| crystal | space group | case | functional | remark | result |
|---|---|---|---|---|---|
| CdI2-type VI2 | P-3m1 | - | LDA+U | - | highest spin moment of any atom 2.724 μ_B |
| Zn5SeTe4 | Imm2 | - | r²SCAN | - | volume 27.3 Å^3/atom |
| LaZrNi2Ge2 | P-3m1 | - | LAK | - | calculated E_gap 0.00 eV |
| Sn3Ge4C3 | #8 | - | MACE-MPA-0 (machine-learned potential) | - | heat of formation 0.49 eV per atom |
| Ru-Al compound RuAl2 | #139 | +2.25% uniaxial strain along [001], other dimensions held | r²SCAN | - | average nearest-neighbor distance 2.593 Å; minimum distance from Al to its nearest neighbors 2.593 Å; maximum first-shell bond length around aluminum 3.123 Å |
| strontium ruthenium mercury hydride SrRuHgH6 | #160 | - | AM05 | - | volume 11.1 Å^3/atom |
| V-Ni compound V4Ni | #12 | +1.5% biaxial strain in the (001) plane | GGA-PBEsol | - | near-Fermi-level density of states (DOS, window half-width ≈ 0.2 eV) 1.069 states/eV per atom; strain energy 4.701 meV per atom; direction-averaged in-plane stress σ_ip (positive for tension) 4.421 GPa |
| indium gallium yttrium nitride InGaY2N4 | #160 | +3.6% uniaxial strain along [11-20], other dimensions held | PET-OMAD-S+D3(BJ) (machine-learned potential) | - | strain energy 11.57 meV per atom; uniaxial tensile stress (negative in compression) 6.428 GPa |
| cobalt tantalum silicide Co2TaSi3 | #115 | - | MVS | - | calculated E_gap 0.00 eV |
| barium manganese sulfide Ba3Mn2S6 | #139 | - | optB88-vdW | - | near-Fermi-level density of states (DOS, window half-width ≈ 0.4 eV) 0.334 states/eV per atom; degree of spin polarisation around E_F 71.28 %; highest spin moment of any atom 3.564 μ_B |
| Pt-Ag compound Pt7Ag | #225 | on the lattice of Pt7Ni | GGA-PBEsol | - | lowest optical phonon frequency at Γ (imaginary shown as negative) 99.00 1/cm |
| Mn3HgSe2Te2 | #156 | - | MS2 | not the ground state | magnetization M 1.88 Bohr magnetons per atom |